[DFT (PBEsol)] tetragonal Sc₃Pd₁₂Sb [No. 123], neutral point defect Sb_Pd (site 2 of 5), 32-atom supercell, referenced to the pure elements: ΔE_f = 2.1 eV
[HSE06+D3(BJ)] ZrTaSeTe3 [P3m1], neutral Ta-on-Zr antisite, 24-atom cell, from the pure elements (remark: doubtful: it includes the strain energy of another functional's geometry): ΔE_f = 2.3 eV